DFT results

* orthorhombic zirconium monogermanide in Cmcm: HSE12 softest optical mode frequency at q = 0 (negative if unstable) 107.1 1/cm
* cubic Pt7Pd in Fm-3m: PET-OMat-S (machine-learned potential) softest optical mode frequency at q = 0 (negative if unstable) 82.40 1/cm
* In6AlAs6P in R3m: PBEsol softest optical mode frequency at q = 0 (negative if unstable) 25.53 1/cm, Tr(κL)/3 at room temperature 13.62 W m-1 K-1, κL (⊥ c, 300 K) 15.44 W m-1 K-1, Tr(κL)/3 at room temperature with zero isotopic mass variance 13.64 W m-1 K-1
* rhombohedral Sb2S2Se in R3m: rev-vdW-DF2 softest optical mode frequency at q = 0 (negative if unstable) 50.16 1/cm
* Ti4WCu3 in P4/mmm: PBEsol softest optical mode frequency at q = 0 (negative if unstable) 75.02 1/cm
* rhombohedral Hf2Ti3Ir in R-3m: HISS softest optical mode frequency at q = 0 (negative if unstable) 90.36 1/cm
* monoclinic Ta2CrMn2Co in C2/m: PET-OMat-S (machine-learned potential) softest optical mode frequency at q = 0 (negative if unstable) 120.4 1/cm
* tetragonal barium molybdate(VI) in I4_1/amd: PBEsol softest optical mode frequency at q = 0 (negative if unstable) 60.54 1/cm, mean high-frequency relative permittivity 3.198, Tr(κL)/3 at room temperature 2.869 W m-1 K-1, κL (⊥ c, 300 K) 2.285 W m-1 K-1, Tr(κL)/3 at room temperature with zero isotopic mass variance 2.880 W m-1 K-1, n_avg (long-wavelength limit, mean over directions) 1.788
* tetragonal TiCuAl4 in I4/mmm: PBEsol softest optical mode frequency at q = 0 (negative if unstable) 24.04 1/cm
* orthorhombic Hf2Zr2CN in Cmmm: PBEsol softest optical mode frequency at q = 0 (negative if unstable) 51.47 1/cm, electron-phonon mass enhancement parameter λ 0.350, mean free path le of conduction electrons at room temperature 6.277 nm
* rhombohedral KBiSe2 in R3m, at 1.5 GPa: PBEsol softest optical mode frequency at q = 0 (negative if unstable) 73.37 1/cm, mean high-frequency relative permittivity 9.341, n_avg (long-wavelength limit, mean over directions) 3.056
* CaAl2GaSi in I4mm: HSE06 softest optical mode frequency at q = 0 (negative if unstable) 103.6 1/cm